Calculated properties

crystal; symmetry; case; method; remark; result
the gas-phase dissociative ionization e⁻ + Mo(PhEt)(CO)2 → Mo(PhEt)(CO) + CO⁺ + 2 e⁻; -; PhEt: ethylbenzene; ωB97M-V//ωB97X-D3(BJ); not checked against measurements; thermochemical threshold energy at 0 K 16.09 eV
(OH + H)/Ge(100)-(2×1) with one pair on every dimer and all pairs oriented alike along the row; -; band of the antisymmetric deformation of CH3 bonded to N (12 modes per cell) at the reacting site after the step O-H* + Hf(NMe2)4 → O-Hf(NMe2)3* + HNMe2, 1.3 nm² cell; r2SCAN+rVV10; the product may have lower forms; "harmonic wavenumber of the band's lowest mode 1441 cm-1; harmonic wavenumber of the band's highest mode 1508 cm-1; harmonic wavenumber (as seen by a field normal to the surface) 1485 cm-1; harmonic wavenumber (as seen by a field parallel to the surface) 1479 cm-1"
gas-phase abstraction Pt(MeCp)(CH3)3 + OH → Pt(cyclo[C(CH2)CHCHCHCH])(CH3)3 + H2O; -; -; ωB97M-V//ωB97X-D3(BJ); -; "Eckart tunneling factor at the highest transition state (100 °C) 1.1; Eckart tunneling factor at the highest transition state (200 °C) 1.1; Eckart tunneling factor at the highest transition state (300 °C) 1; Eckart tunneling factor at the highest transition state (400 °C) 1"
a-In–Ga–Zn–O with cation ratio In:Ga:Zn = 3:1:2; -; "In atom (neighbours O at 2.12, 2.23, 2.25, 2.25 and 2.32 Å; H at 1.78 Å; nearest metal Zn at 3.06 Å; 1.78 Å from the defect) at interstitial H (charge -1; as H on metal; nearest metals In at 1.8 Å, In at 2.0 Å, In at 2.8 Å, In at 3.0 Å and In at 3.4 Å)"; HSE06 ΔSCF on r2SCAN geometries; "not checked against measurements; a learned potential made the glass; usually not the lowest form at this charge; includes a lasting rearrangement of the glass; without the cell's charged background, about 0.2 eV higher per unit of positive charge"; core-level In 3d binding-energy shift (relative to its element's mean in the defect-free film) -0.17 eV
amorphous HfO2 with 6.7×10¹⁴ OH/cm²; -; "reaction Ru(tmm)(CO)3 → Ru(tmm)(CO)2* + CO (Ru(tmm)(CO)3 = tricarbonyl(trimethylenemethane)ruthenium) at a full inhibitor layer of aniline (bound by aniline + OH* → C6H6N* + H2O; 4.2 per nm²), 1.19 nm² cell, gas at 10 Pa"; transition-state theory on ωB97M-V//r2SCAN+rVV10; "not checked against measurements; a surface atom is drawn up, over an unknown barrier; from a constrained structure, not a true saddle; one patch of a glass that a learned potential made; with estimated vibrations"; "Arrhenius activation energy of the reaction from the adsorbed state (250 °C) 3.28 eV; log10 of the rate constant of the reaction from the adsorbed state in s⁻¹ (250 °C) -18.4; log10 of the reaction probability per collision (250 °C) -31.9"
gaseous ZnH(NMe2); -; name: (dimethylamido)hydridozinc; ωB97M-V without VV10//ωB97X-D3(BJ); -; dipole moment 0.19 D
dehydrated a-SiO2 (strained, exposed Si sites, 1.4 free OH nm⁻²); -; C atom (bonded to 2 N, and to Si of the surface) of intact adsorbed 1,3-dimethylimidazol-2-ylidene, coverage 0.69 per nm²; r2SCAN ΔSCF on r2SCAN+rVV10 geometries; "its lab check passed, but had no case like this; one small patch, and a learned potential made the glass; the surface is metastable, as it has a lower form"; core-level C 1s binding energy (from the vacuum level of the adsorbate-free surface, calibrated to one measured line) 292.37 eV
amorphous In-Ga-Zn oxide (In:Ga:Zn = 3:1:1); -; "O atom (bonded to 1 Ga and 2 Zn; to 1 In, 1 Ga and 2 Zn without the defect; 3.01 Å from the defect) at an O vacancy (charge 0; the missing O was bonded to 2 In and 1 Zn; nearest metals In at 1.7 Å, Zn at 1.8 Å, In at 1.9 Å, In at 3.3 Å and Zn at 3.3 Å)"; LAK on r2SCAN geometries; "such values missed their lab check; a learned potential made the glass; it may ionize in a larger cell; includes a lasting rearrangement of the glass"; quadrupole coupling C_Q of ¹⁷O -3.57 MHz
gas-phase reaction Ga(OEt)3 + H2S → Ga(OEt)2(SH) + EtOH; -; -; PBE0-D3(BJ); -; "magnitude of the transition state's imaginary frequency 490 cm-1; S-H distance in the transition state (breaking bond) 1.480 Å; Ga-O distance in the transition state (breaking bond) 1.873 Å; O-H distance in the transition state (forming bond) 1.464 Å; Ga-S distance in the transition state (forming bond) 2.486 Å"
attack of two HF molecules in water that cleaves the Si–O bond of Si(OSiH3)F2-OSiH3 (a molecular model of SiO2); -; 3 further explicit waters, etchant at 1 mol/L, its parts already together, an alternative to the lowest path found, associative path; ωB97M-V/C-PCM//B3LYP-D4; this method missed its lab check; Gibbs energy barrier at 25 °C (largest rise from the reactants or any minimum reached first) 61.0 kJ/mol
RuAl; #221; [011]-oriented step edge on the aluminum-terminated (100) face, unreconstructed, one layer high, from the vicinal (6 -1 1) surface with terraces 12.6 Å wide, second lowest-energy edge termination in PBEsol at midway chemical potentials, whose least coordinated atom is Al with 4 neighbours, with 1 more Al atom per period than the crystal and its terraces would have; r2SCAN+rVV10 on rescaled PBEsol geometries; this method missed its lab check; "step formation energy per period (chemical potentials midway between the pure elements' limits) 2061 meV; step formation energy per length (chemical potentials midway between the pure elements' limits) 488.9 meV/Å; step formation energy per period (Ru-rich, at pure Ru's chemical potential) 2761 meV; step formation energy per period (Al-rich, at pure Al's chemical potential) 1360 meV"
intermediate of the gas-phase ligand exchange ScCp2Cl + BH3 → ScHCp2 + BH2Cl; -; singlet, with both the old and the new bonds; ωB97X-D3(BJ); -; "Sc-Cl distance (bond that the reaction breaks) 2.50 Å; Sc-Cl Mayer bond order (bond that the reaction breaks) 0.60; B-H distance (bond that the reaction breaks) 1.25 Å; B-H Mayer bond order (bond that the reaction breaks) 0.66; Sc-H distance (bond that the reaction forms) 2.00 Å; Sc-H Mayer bond order (bond that the reaction forms) 0.31"
amorphous Al2O3 with 7.2×10¹⁴ OH/cm²; -; "MoO2Cl2 adsorbed on a full inhibitor layer of butylphosphonic acid (bound by BuPO3H2 + OH* → PC4H10O3* + H2O; 5.4 per nm²), 1.11 nm² cell"; rev-vdW-DF2//r2SCAN+rVV10; "not checked against measurements; one patch of a glass that a learned potential made; the reference layer relaxed to a lower form; the slab has a lower form"; molecular adsorption energy (negative if bound) -0.31 eV
the reaction Ti(cyclo[CCHCHCHCH])* → Ti* + cyclo[CCHCHCHCH]* on Al-terminated Al3Ti(110); -; -; harmonic transition-state theory on r2SCAN+rVV10//rev-vdW-DF2; the same calculation in rev-vdW-DF2 missed its lab check on barriers; "log10 of the forward rate constant in s⁻¹ (200 °C) -8.7; log10 of the forward rate constant in s⁻¹ (300 °C) -4.8; log10 of the forward rate constant in s⁻¹ (400 °C) -2.1; log10 of the backward rate constant in s⁻¹ (300 °C, per site at unit coverages) 11.4"
Ru(acac)3 adsorbed on amorphous Si3N4 with 4.3 NH2 and 4.3 NH per nm²; -; coverage 0.43 per nm², intact; rev-vdW-DF2//r2SCAN+rVV10; "not checked against measurements; one small patch, and a learned potential made the glass; the surface is metastable, as it has a lower form"; adsorption energy (negative if bound) -0.93 eV
adatom of molybdenum on (111)-oriented b.c.c. molybdenum; -; ideal cut; RPBE; "not checked against measurements; this ideal face wouldn't be stable in equilibrium"; formation energy (against the bulk) 0.09 eV
bare TiN(100); -; "reaction [C4H9S]* + Ru(tmm)(CO)3 → [C4H9S]Ru(tmm)(CO)2* + CO (Ru(tmm)(CO)3 = tricarbonyl(trimethylenemethane)ruthenium) at a full inhibitor layer of butanethiol (bound by BuSH → C4H9S* + ½ H2; 5.6 per nm²), 1.78 nm² cell"; r2SCAN+rVV10; "not checked against measurements; from a constrained structure, not a true saddle; its electronic state is in doubt; the reference layer relaxed to a lower form"; activation barrier (from the adsorbed state) 5.07 eV
Si(100)-(2×1):H with one H per dimer atom; -; B2H6 adsorbed, 1.18 nm² cell; rev-vdW-DF2//r2SCAN+rVV10; not checked against measurements; molecular adsorption energy (negative if bound) -0.20 eV
monoclinic ZrO2; #14; V_Zr, net spin 0 μB at charge -2 and 1 μB at charge -3, in a metastable form at charge -3; DFT (r2SCAN); "one charge is never the lowest (negative U); this method missed its lab check"; "transition level above valence band (-2/-3) 1.47 eV; transition level below conduction band (-2/-3) 2.68 eV"
amorphous InGaZnO4 of low density (4.75 g/cm³); -; O atom (bonded to 1 In, 1 Ga and 2 Zn at 1.89 to 2.41 Å), defect-free, quenched sample 6; LAK on r2SCAN geometries; "such values missed their lab check; a learned potential made the glass"; quadrupole coupling C_Q of ¹⁷O -2.75 MHz
F at the (10-12)[1-210] symmetric tilt grain boundary of hcp Ru; -; one solute atom per 0.69 nm²; DFT (PBEsol); the same calculation in r2SCAN missed its lab check; segregation energy from a substitutional site in bulk Ru (negative if bound) (most stable site) -1.17 eV
aqueous Ge(OH)2F-OSiH3 + H3PO4 reaction (Ge–O cleavage, SiGe oxide cluster model); -; 3 further explicit waters, etchant at 1 mol/L, associative path; LC-ωPBE-D3(BJ)/SMD//B3LYP-D4; this method missed its lab check; "Gibbs energy of the reactant complex relative to the separated reactants (25 °C) 16.5 kJ/mol; Gibbs energy of the first transition state relative to the separated reactants (Ge-O forms, 25 °C) 25.3 kJ/mol; Gibbs energy of the first intermediate relative to the separated reactants (adduct, 25 °C) -0.5 kJ/mol; Gibbs energy of the second transition state relative to the separated reactants (H transfer, 25 °C) 18.1 kJ/mol; Gibbs energy of the second intermediate relative to the separated reactants (adduct, 25 °C) 18.8 kJ/mol; Gibbs energy of the third transition state relative to the separated reactants (Ge-O breaks, 25 °C) 48.5 kJ/mol"
substitutional hydrogen on an oxygen site, H_O, in amorphous indium gallium zinc oxide (In:Ga:Zn = 2:1:2); -; charge +1, with H bonded to In at 1.75 Å, and 2.89 Å from the nearest O; DFT (r2SCAN); "a learned potential made the glass; this method's wavenumbers just missed their lab check"; "highest harmonic wavenumber of H 1633 cm-1; Bader charge of H -0.36 e"
Si2CN4; #41; P_Si; hybrid DFT (HSE06); this method missed its lab check; "highest stable charge 1 e; lowest stable charge -1 e"